compound & space group & case & theory & remark & result \\
\hline
Ga$_3$AlP$_4$ & P3m1, No. 156 & at the lattice parameters of Ga$_3$AlAs$_4$ & DFT (r2SCAN) & - & directionally averaged hole effective mass (harmonic mean) 0.253 m_e \\
MgSiSb$_2$ & Pna2$_1$, No. 33 & - & DFT (LDA) & - & V/N 29.6 Å³/atom \\
WMoS2Se2 & P-6m2 & - & r2SCAN+D3(BJ)-ATM & - & stiffness matrix element C13 9.30 GPa; stiffness matrix element C33 43.44 GPa; stiffness matrix element C44 14.04 GPa \\
TaMoRu₃Co₃ & Pm & - & DFT (PBE) & - & theoretical bandgap energy 0.00 eV \\
TaSi$_2$CGe$_2$ & P3m1, No. 156 & at 3 GPa & DFT (PBEsol) & doubtful: the cells may differ in a second way, such as a distortion that only some of them made, so their differences needn't come from the stated change & a-axis length 2.984 Å; c 11.63 Å; volumetric mass density 7.298 g/cm3; average distance from each atom to its closest neighbor 2.208 Å; shortest bond length from Ge to its first coordination sphere 2.404 Å; distance from germanium to the furthest atom in its first coordination sphere 2.688 Å \\
Sb$_2$Ge$_3$O$_9$ & - & sheet, uniaxial strain of +0.5% in the sheet plane, transverse to the shortest primitive vector & LAK & - & ionization energy 6.66 eV \\
La$_2$LuScO$_6$ & P$\bar{6}$m2, No. 187 & - & DFT (PBEsol) & - & V/N 15.3 Å³/atom \\
In$_4$SeS$_3$ & P3m1, No. 156 & - & PET-OMat-S+D3(BJ) (machine-learned potential) & - & bulk modulus 30 GPa \\